First-principles data

Pt1 S2 Se2 Sn1 (space group C2/m), atomically thin sheet, 2 layers by optB86b-vdW => calculated E$_g$ (direct) 0.946 eV
ZnTe, (10-10) film, about 11 Å thick, with S for the outermost Te by HSE06@PBE => calculated E$_g$ (direct) 2.058 eV
Co3Ag (space group Pm-3m) by WC => total magnetic moment per atom 1.32 μB/atom
TaNbO$_5$ (tantalum niobium oxide) (space group Cm) by GW (G0W0 from PBE) => calculated energy band gap 4.41 eV
Cr$_2$VTe$_4$ (chromium vanadium telluride) (space group C2/m), (001) surface plane, 12.3 Å film by PET-OMat-S (machine-learned potential) => surface formation energy 0.78 J/m²
tungsten disulphide (space group P6$_3$/mmc) by PBE+D3(BJ) => calculated energy band gap 0.90 eV [measured: band gap = 1.35 eV (indirect)]
Hf2 S2 Se3 Te3 Zr2, atomically thin sheet by DFT (PBEsol) => IP 5.19 eV
TiTa$_2$Si$_6$ (titanium tantalum silicide) (space group C222), (001) surface plane, 13.2 Å film by DFT (PBE) => nearest-neighbor distance averaged over all atoms 2.578 angstrom, vertical distance between the film's topmost and bottommost nuclei 11.09 angstrom, smallest interatomic separation 2.552 angstrom
TiAlN$_2$ (titanium aluminum nitride) (space group P3m1), (11$\bar{2}$0) surface plane, 6.3 Å film by DFT-LDA => CBM depth below vacuum 3.35 eV
Mn1 Pt1 S3 Se1, atomically thin sheet by DFT-LDA (remark: doubtful) => IP 6.30 eV
intermetallic Pd$_3$Li$_3$Al$_2$ (space group Pmm2), neutral aluminum vacancy (site 1 of 2), 32-atom cell by r2SCAN meta-GGA => density of states within about 0.4 eV of the Fermi energy 0.351 states/eV per atom
Rb2K2OBr2 (space group Imm2), Ba substituting for K (6-fold site), 25% Ba by DFT (PBE) => unit-cell parameter a 5.300 angstrom, cell length b 5.542 angstrom
intermetallic VCoCu (space group I4mm), (100) surface plane, 7.5 Å film by DFT-LDA (remark: doubtful: it includes the strain energy of another functional's geometry) => surface formation energy 3.21 J/m²
C15 ZrZn2 (space group Fd-3m), Nb substituting for Zr, 1 in 8 by r2SCAN meta-GGA => density of states within about 0.4 eV of the Fermi energy 0.915 states/eV per atom
Si2GeN4 (space group P21/m) by DFT-LDA => calculated energy band gap 3.73 eV
CaAl$_2$Si$_2$ (calcium aluminum silicide) (space group P$\bar{3}$m1), (11$\bar{2}$0) surface plane, 8.3 Å film by PET-OMAD-S (machine-learned potential) => surface formation energy 1.02 J/m²